Calculated properties

MoYGe3 (P6_3/mmc, #194) / r2SCAN (remark: metallic, and in good metals electrons carry most of the heat) / bulk-to-shear modulus ratio 2.55 / longitudinal sound velocity 5.15 km/s / v_t 2.61 km/s / Debye velocity 2.93 km/s / Debye temperature T_D 327 K / minimum lattice thermal conductivity κ_min 0.81 W/(m K)
TlEuC2O6 (C2/c, #15) / r2SCAN / principal EFG component V_zz at the Tl site -4.17 ×10²¹ V/m² / η_Q(Tl) 0.94 / principal EFG component V_zz at the C site 2.84 ×10²¹ V/m² / η_Q(C) 0.25
Lu2Sr3O6 (I4/mmm, #139) / r2SCAN / hydrostatic pressure coefficient of the energy gap 28.2 meV/GPa / calculated band-gap deformation potential dE_g/d ln V -2.88 eV / calculated direct-gap volume deformation potential a_V -2.90 eV / bulk modulus B 102 GPa
C22H28K2O14 (P-1, #2) / r2SCAN+rVV10 / ΔE_hull 125 meV/atom / atomization energy per atom 4.81 eV atom⁻¹ / theoretical density 1.59 g/cm^3
K2S3 (Cmc21) / r2SCAN+rVV10 / hydrostatic pressure coefficient of the energy gap 9.9 meV/GPa / calculated band-gap deformation potential dE_g/d ln V -0.21 eV / calculated direct-gap volume deformation potential a_V -0.09 eV / bulk modulus B 21.2 GPa
Zr2Ta4Al3C3 (C2/c) / r2SCAN / Zr 4d projected DOS at the Fermi level (states/eV per Zr atom) 0.52 / Ta 5d projected DOS at the Fermi level (states/eV per Ta atom) 0.53 / Al 3p projected DOS at the Fermi level (states/eV per Al atom) 0.12 / C 2p projected DOS at the Fermi level (states/eV per C atom) 0.082
Tc2O7 (Pbca, #61) / r2SCAN+rVV10 / minimum Tc–O interatomic distance 1.67 Å
DyLiRb2Br6 (Fm-3m, #225) / GW (G0W0@r2SCAN) (remark: 4f levels left out) / calculated band-gap energy 6.94 eV
RbAgAl2I8 (P-3) / r2SCAN+rVV10 / principal EFG component V_zz at the Rb site 0.06 ×10²¹ V/m² / η_Q(Rb) 0.00 / absolute value of the nuclear quadrupole coupling constant of rubidium 0.193 MHz / highest zero-field quadrupole resonance frequency of the Rb nuclei 0.097 MHz / principal EFG component V_zz at the Ag site -0.66 ×10²¹ V/m² / η_Q(Ag) 0.00
Tl3SbS4 (P-1) / r2SCAN+rVV10 / elastic tensor component C44 8.5 GPa / elastic tensor component C55 6.8 GPa / elastic tensor component C66 9.4 GPa / elastic tensor component C14 0.6 GPa / elastic tensor component C15 0.6 GPa / elastic tensor component C16 0.6 GPa
FeC6N2H4Br2 (Pmc2_1, #26) / r2SCAN+rVV10 / iron 3d occupation number per atom 6.2 / occupied Fe 3d band center relative to the valence band maximum -3.32 eV / carbon 2p occupation number per atom 2.4 / occupied C 2p band center relative to the valence band maximum -6.46 eV / nitrogen 2p occupation number per atom 3.4 / occupied N 2p band center relative to the valence band maximum -6.00 eV
Ni4Nb4TaP4 (I4/m, #87) / r2SCAN / mean Bader effective charge Q_B of Ta 0.73 e / mean Bader effective charge Q_B of Nb 1.12 e / mean Bader effective charge Q_B of Ni -0.09 e / mean Bader effective charge Q_B of P -1.20 e
LiAcPt2Sn2 (P-3m1) / r2SCAN / volume-specific absorption cross-section σ_abs/V of a small sphere in H₂O (400–700 nm) 24 μm²/μm³ / volume-specific absorption cross-section σ_abs/V of a small sphere in H₂O (700–1350 nm) 5.7 μm²/μm³
LuCu2Si2 (I4/mmm) / r2SCAN / ε″ (interband, 3 eV) 16 / ε″ (interband, 5 eV) 10
MoCu2RbBr8 (P-1, #2) / HSE06 / calculated smallest direct band-gap energy E_g,dir 1.33 eV
Ga3CuZr4 (Pmm2, #25) / r2SCAN / gallium 4p occupation number per atom 2.5 / centroid of the occupied Ga 4p PDOS (E_F = 0) -2.25 eV
PdCs3F5 (P4/mbm, #127) / HSE06 / calculated band-gap energy 4.71 eV
Bi2Pd3Ca2 (C2/m, #12) / r2SCAN / elastic tensor component C44 24.4 GPa / elastic tensor component C55 16.6 GPa / elastic tensor component C66 15.9 GPa / elastic tensor component C15 4.1 GPa / elastic tensor component C25 -4.6 GPa / elastic tensor component C35 8.6 GPa
C17H8F3N5 (P-1) / r2SCAN / band gap E_g neglecting spin-orbit coupling (r2SCAN) 1.07 eV
SnHfGe2O7 (C2, #5) / r2SCAN / principal EFG component V_zz at the Ge site 4.52 ×10²¹ V/m² / η_Q(Ge) 0.38 / absolute value of the nuclear quadrupole coupling constant of germanium 21.4 MHz / highest zero-field quadrupole resonance frequency of the Ge nuclei 3.52 MHz
Cu2TlRbSe2 (Cmcm, #63) / r2SCAN+rVV10 / ΔE_hull 57 meV/atom / atomization energy per atom 3.33 eV atom⁻¹ / theoretical density 5.90 g/cm^3 / formation energy E_f calculated with spin–orbit coupling (SOC) -0.502 eV atom⁻¹
Ga3CuNd (I4mm, #107) / r2SCAN / enthalpy of formation -0.59 eV atom⁻¹
Pd2Ni2Zr2HfP4 (Pm, #6) / r2SCAN / CIELAB lightness 75 / a* coordinate in CIELAB color space 1 / CIE b* 3 / CIE 1976 a,b chroma 3
double perovskite NbNdBa2O6 / r2SCAN shifted to the HSE06 gap / long-wavelength limit of the optical refractive index n_∞ 2.06 / electronic dielectric constant 4.25 / n(589 nm) 2.11 / optical birefringence (λ → ∞) 0.019 / birefringence at 589 nm 0.020 / V_d 30